Calculated properties

CuPS₃ [P4₂/mnm, tetragonal] | r2SCAN meta-GGA | D_calc 3.00 g/cm^3 | decomposition energy (negative if stable) -7 meV atom⁻¹ | E_coh 3.54 eV/atom